Simulation summary

trigonal Pd2 Si1 in P31m, Na on the Si site (site 2 of 2), 1 of 9 replaced; HSE; electronic DOS in a window of about ±0.4 eV centered on the Fermi energy 0.231 states/eV per atom
orthorhombic ordered CoGe1.5Si0.5 in Aem2; GGA-PBEsol; electronic DOS in a window of about ±0.4 eV centered on the Fermi energy 0.408 states/eV per atom
orthorhombic Al2 V1 in Fddd, Ge on the Al site (next to 8 Al and 4 V), 1 of 32 replaced; HISS (remark: doubtful: the cell isn't fully relaxed); electronic DOS in a window of about ±0.4 eV centered on the Fermi energy 0.265 states/eV per atom
monoclinic Bi4 Ca2 Mg1 Zn1 in C2, Au on the Zn site, 1 of 4 replaced; BLYP; electronic DOS in a window of about ±0.4 eV centered on the Fermi energy 0.216 states/eV per atom
monoclinic N6 Ta1 Ti5 in C2/m; SOGGA; electronic DOS in a window of about ±0.4 eV centered on the Fermi energy 0.431 states/eV per atom
triclinic Mo3 S3 Te5 V1 in P1; r2SCAN+SOC; electronic DOS in a window of about ±0.4 eV centered on the Fermi energy 0.311 states/eV per atom
tetragonal Ir1 Si3 Th1 in I4mm, neutral antisite Si on the Ir sublattice, 25-atom supercell; r2SCAN+SOC; electronic DOS in a window of about ±0.4 eV centered on the Fermi energy 0.406 states/eV per atom
Ag7In in Fm-3m, Cd substituting for In, 1 in 4; GGA-PBEsol; electronic DOS in a window of about ±0.4 eV centered on the Fermi energy 0.255 states/eV per atom
orthorhombic In3 Mg1 Rh1 Sc1 in Pmma; HSE; electronic DOS in a window of about ±0.4 eV centered on the Fermi energy 0.224 states/eV per atom
rhombohedral La3 Ru2 in R-3c; r²SCAN; electronic DOS in a window of about ±0.4 eV centered on the Fermi energy 0.600 states/eV per atom
cubic Lu4 N1 O3 in Pm-3m; SOGGA; electronic DOS in a window of about ±0.4 eV centered on the Fermi energy 0.309 states/eV per atom
Ba2CoZnN in P4/mmm, Ga substituting for Co, 1 in 6; HSE; electronic DOS in a window of about ±0.4 eV centered on the Fermi energy 0.505 states/eV per atom